According to r2SCAN+rVV10, Cs<sub>3</sub>Au<sub>2</sub>Br<sub>11</sub> [P2<sub>1</sub>/c, #14] has a bulk modulus B<sub>0</sub> of 14 GPa.

According to DFT (r2SCAN), Sc2Mo2C3 [C2/m] has a bulk modulus B<sub>0</sub> of 168 GPa.

According to DFT (r2SCAN), half-Heusler HoPtSb has a bulk modulus B<sub>0</sub> of 112 GPa.

At the DFT (r2SCAN) level, Ca<sub>3</sub>Au<sub>5</sub> [P-62m, #189] shows a bulk modulus B<sub>0</sub> of 68 GPa.

At the DFT (r2SCAN) level, Ba<sub>3</sub>BiO<sub>6</sub> [P2<sub>1</sub>/c, #14] shows a bulk modulus B<sub>0</sub> of 82 GPa.

According to DFT (r2SCAN), Al<sub>8</sub>Ge [I4/mmm, #139] has a bulk modulus B<sub>0</sub> of 88 GPa.

At the DFT (r2SCAN) level, PtBe4Al [F-43m] shows a bulk modulus B<sub>0</sub> of 166 GPa.

At the DFT (r2SCAN) level, LaPd2B2C [I4/mmm] shows a bulk modulus B<sub>0</sub> of 167 GPa.

At the DFT (r2SCAN) level, YPtAl [Pnma, #62] shows a bulk modulus B<sub>0</sub> of 121 GPa.

According to r2SCAN+rVV10, Rb4OBr2 [P-62m] has a bulk modulus B<sub>0</sub> of 17 GPa.

At the r2SCAN+rVV10 level, LiNbO<sub>2</sub> (lithium niobite) [P6<sub>3</sub>/mmc, #194] shows a bulk modulus B<sub>0</sub> of 171 GPa.

At the DFT (r2SCAN) level, La<sub>3</sub>Pd<sub>6</sub>Ga<sub>2</sub> [Im-3m, #229] shows a bulk modulus B<sub>0</sub> of 78 GPa.

According to DFT (r2SCAN), VNi<sub>4</sub>Zn<sub>3</sub> [I4/mmm, #139] has a bulk modulus B<sub>0</sub> of 169 GPa.

According to DFT (r2SCAN), Gd<sub>3</sub>InSi [Cmmm, #65] has a bulk modulus B<sub>0</sub> of 63 GPa.

At the DFT (r2SCAN) level, Ca<sub>3</sub>N<sub>2</sub> (tricalcium dinitride) [R-3c, #167] shows a bulk modulus B<sub>0</sub> of 77 GPa.

At the DFT (r2SCAN) level, Y(SeH)2Br [P21/m] shows a bulk modulus B<sub>0</sub> of 17 GPa.